Simulation summary

Formula; Case; Functional; Remark; Oxygen-17 quadrupolar coupling C_Q [MHz]; Quadrupole asymmetry parameter η
amorphous InGaZnO4 of low density (5.53 g/cm³); "O atom (bonded to 1 In, 1 Ga and 1 Zn; to 2 In, 1 Ga and 1 Zn without the defect; 1.54 Å from the defect) at an O vacancy holding one H (charge +1; as H on metal; the missing O was bonded to 1 In and 2 Zn; nearest metals Zn at 1.5 Å, Zn at 1.6 Å, In at 2.5 Å, Ga at 2.9 Å and Zn at 3.4 Å)"; r2SCAN; "such values missed their lab check; a learned potential made the glass"; 5.48; 0.74